Within PBEsol, the (001) face of Ti2NbN3 in I4/mmm, No. 139 (12.8 Å thick film) is found to have a density of states within about 0.2 eV of the Fermi level of 0.500 states/eV per atom.
Ta2TiC3 in Immm was studied in PBE, where its density of states within about 0.2 eV of the Fermi level equals 0.310 states/eV per atom.
Within PBE, the (10-10) face of K2HgAs in P63/mmc, No. 194 (4.5 Å thick film) is found to have a density of states within about 0.2 eV of the Fermi level of 0.414 states/eV per atom.
TaWN2 in P-6m2 was studied in vdW-DF-cx, where its density of states within about 0.2 eV of the Fermi level equals 0.417 states/eV per atom and its mean Fermi velocity equals 5.586 10⁵ m/s.
Within r²SCAN, GdY5 in Amm2, No. 38 is found to have a density of states within about 0.2 eV of the Fermi level of 0.832 states/eV per atom, a spin polarisation near the Fermi level of -5.19 % and a largest spin moment on one atom of 7.660 μB.
Within LDA, the (100) face of CoNiSi4 in P4/nmm, No. 129 (3.8 Å thick film) is found to have a density of states within about 0.2 eV of the Fermi level of 0.518 states/eV per atom.
A 2D form of CoSb2Te4 in R-3m, No. 166 (2 layers thick) was studied in optB88-vdW, where its density of states within about 0.2 eV of the Fermi level equals 0.507 states/eV per atom, its spin polarisation near the Fermi level equals 44.39 % and its largest spin moment on one atom equals 0.794 μB.
The (100) face of D022 VAl3 in I4/mmm, No. 139 (3.8 Å thick film) was studied in vdW-DF, where its density of states within about 0.2 eV of the Fermi level equals 0.765 states/eV per atom, its spin polarisation near the Fermi level equals -0.84 % and its largest spin moment on one atom equals 1.573 μB.